First-principles data

clean β-Ga2O3(010) slab, ordered monolayer of the amine C6H7N (R-NH2 → RNH2*, R = phenyl), 2.91 molecules per nm², 2 per cell by BEEF-vdW on rev-vdW-DF2 geometries (remark: not checked against measurements; the uncoated surface has a lower, rebuilt form) -> energy of reaction per attached molecule starting from the unfunctionalised substrate and the gas (negative if downhill) -1.39 eV
bare RuAl(110), ordered monolayer of the thiol C11H22S (R-SH → RS* + ½ H2, R = undec-10-enyl), 5.32 molecules per nm², 2 per cell by optB88-vdW on rev-vdW-DF2 geometries (remark: not checked against measurements; r2SCAN+rVV10's magnetism here may be an artefact) -> energy of reaction per attached molecule starting from the unfunctionalised substrate and the gas (negative if downhill) -3.10 eV